Computed values

DFT (r2SCAN) gives La2Cu3Zn4Ga in P-4m2 a principal component of the electric field gradient at the lanthanum site of 4.20 ×10²¹ V/m², a ηQ(La) of 0.68, an unsigned quadrupole coupling constant (QCC) of La of 20.9 MHz, a highest zero-field quadrupole resonance frequency of the La nuclei of 4.26 MHz, a principal component of the electric field gradient at the gallium site of -5.66 ×10²¹ V/m² and a ηQ(Ga) of 0.00.
r2SCAN+rVV10 predicts that hexagonal Rb6NbP4 in P63mc has a total magnetic moment per atom of 0.09 μB per atom.
DFT (r2SCAN) predicts that tetragonal NbNiRhGa in I-4m2 has a Drude plasma frequency of 1.81 eV, a root-mean-square Fermi velocity of 3.22 ×10⁵ m/s, a ρλ of 52.8 ×10⁻¹⁶ Ω m², a ħω_p,min of 1.47 eV, a maximum Drude plasma frequency of 2.34 eV and a resistivity × MFP along the best axis of 33.8 ×10⁻¹⁶ Ω m².
DFT (r2SCAN) gives rhombohedral CoNi2Sn4 in R-3m a Co 3d contribution to N(EF) in states per eV per Co atom of 0.95, a Ni 3d contribution to N(EF) in states per eV per Ni atom of 0.39, a Sn 5s contribution to N(EF) in states per eV per Sn atom of 0.050 and a Sn 5p contribution to N(EF) in states per eV per Sn atom of 0.21.
DFT (r2SCAN) predicts that SrAg2 in P6/mmm has a reflectance at 450 nm of 62 %, a reflectance at 550 nm of 67 %, a reflectance at 633 nm of 62 % and a reflectance at 650 nm of 61 %.
DFT (r2SCAN) gives Sc2Cu5Zn12 in R-3m a Sc 3d contribution to N(EF) in states per eV per Sc atom of 1.34, a Cu 3d contribution to N(EF) in states per eV per Cu atom of 0.093 and a Zn 3d contribution to N(EF) in states per eV per Zn atom of 0.010.
DFT (r2SCAN) predicts that cubic IrPdAl2 in Fm-3m has a wavelength at the reflectance minimum of 470 nm and a reflectance at the dip minimum of 31 %.
DFT (r2SCAN) gives orthorhombic Mn6Co5Ni in Immm a Drude plasma frequency of 3.65 eV, a root-mean-square Fermi velocity of 2.94 ×10⁵ m/s, a ρλ of 12.4 ×10⁻¹⁶ Ω m², a ħω_p,min of 3.54 eV, a maximum Drude plasma frequency of 3.85 eV and a resistivity × MFP along the best axis of 11.6 ×10⁻¹⁶ Ω m².
DFT (r2SCAN) gives tetragonal Nb2NiRh in P4/mmm an average Nb Bader charge of 0.90 e, an average Ni Bader charge of -0.65 e and an average Rh Bader charge of -1.15 e.
r2SCAN+rVV10 shifted to the HSE06 gap gives monoclinic CrPTeS3 in C2/m a calculated absorption onset energy minus bandgap of 0.46 eV, a direct absorption onset at α = 10 μm⁻¹ of 2.43 eV, a direct optical absorption coefficient α at λ = 589 nm of 2.1 per μm and an ideal solar cell efficiency for a 0.5 μm thick absorber with direct absorption only of 16.0 %.
DFT (r2SCAN) gives tetragonal Ti5In2Sb in I4/mmm a Ti 3d electron count per atom (filled states) of 3.0, a titanium 3d band centre (filled states only, Fermi level at zero) of -1.18 eV, an In 5s electron count per atom (filled states) of 1.1, an indium 5s band centre (filled states only, Fermi level at zero) of -6.19 eV, an In 5p electron count per atom (filled states) of 2.5 and an indium 5p band centre (filled states only, Fermi level at zero) of -3.02 eV.
DFT (r2SCAN) predicts that monoclinic ZnGaAl in C2/m has a ratio of absorption cross-section to particle volume for a small sphere suspended in water at wavelengths of 400 to 700 nm of 4.2 μm²/μm³ and a ratio of absorption cross-section to particle volume for a small sphere suspended in water at wavelengths of 700 to 1350 nm of 1.7 μm²/μm³.
DFT (r2SCAN) predicts that cubic GeV4Se4S4 in F-43m has a DOS at the Fermi level of 0.39 per eV per atom.
DFT (r2SCAN) gives tetragonal Ti3Mn2 in P4/mmm a ρλ product along the least favorable axis of 31.4 ×10⁻¹⁶ Ω m² and a current spin polarization of -36 %.
DFT (r2SCAN) predicts that orthorhombic Cs3OsH7 in Fmm2 has an electron band mass of 0.60 m₀.
r2SCAN+rVV10 predicts that triclinic C14H12BrN5O2 in P-1 has a principal component of the electric field gradient at the bromine site of 5.33 ×10²¹ V/m², a ηQ(Br) of 0.91, an unsigned quadrupole coupling constant (QCC) of Br of 39.8 MHz and a highest zero-field quadrupole resonance frequency of the Br nuclei of 22.5 MHz.